Simulation summary

## rock-salt LaS, +3% biaxial strain in the (001) plane, other dimensions held
GGA-PBEsol results
resistivity–mean free path product in the basal plane: 12.06 10⁻¹⁶ Ω m²
ρ_0λ along c: 10.71 10⁻¹⁶ Ω m²
strain energy: 30.19 meV per atom
average in-plane normal stress (+ tensile, − compressive): 6.004 GPa

## L10 PtZn
GGA-PBE results
resistivity–mean free path product in the basal plane: 13.10 10⁻¹⁶ Ω m²
ρ_0λ along c: 8.177 10⁻¹⁶ Ω m²

## Sr2N (R-3m, No. 166), on the lattice of Ca2N
WC results
resistivity–mean free path product in the basal plane: 22.61 10⁻¹⁶ Ω m²
ρ_0λ along c: 96.20 10⁻¹⁶ Ω m²

## HfMoCO (P3m1), on the lattice of HfMoCN
GGA-PBEsol results
resistivity–mean free path product in the basal plane: 14.68 10⁻¹⁶ Ω m²
ρ_0λ along c: 97.06 10⁻¹⁶ Ω m²

## hcp Sc (P63/mmc)
GGA-PBEsol results
resistivity–mean free path product in the basal plane: 13.60 10⁻¹⁶ Ω m²
ρ_0λ along c: 5.059 10⁻¹⁶ Ω m²

## LaPd2 (P6/mmm)
r²SCAN results
resistivity–mean free path product in the basal plane: 13.55 10⁻¹⁶ Ω m²
ρ_0λ along c: 29.41 10⁻¹⁶ Ω m²

## TiMoN (I41md)
GGA-PBEsol results
resistivity–mean free path product in the basal plane: 10.60 10⁻¹⁶ Ω m²
ρ_0λ along c: 19.53 10⁻¹⁶ Ω m²
transverse elastic wave velocity in the polycrystal: 3.438 km s⁻¹
θ_D from elastic constants: 501.9 K

## W2Mo (P-3m1, No. 164)
r²SCAN results
resistivity–mean free path product in the basal plane: 7.846 10⁻¹⁶ Ω m²
ρ_0λ along c: 7.669 10⁻¹⁶ Ω m²